Computed values

HSE06 on r2SCAN+rVV10 geometries gives an unsupported 6-cation-layer Hf$_{0.5}$Zr$_{0.5}$O$_{2}$ (001) slab cleaved from the tetragonal P42/nmc phase (cations ordered in alternating Hf and Zr planes, 2 HF added to each face of the 26 Å² surface cell, Miller indices for a 3.6 × 3.6 × 5.2 Å cell) (remark: not checked against measurements; the bare film is only metastable; it may have no barrier to the lower form; sensitive to the arrangement of H; only metastable) a change in ionization potential relative to the bare film (from the bulk VBM, averaged over both surfaces) of -0.14 eV.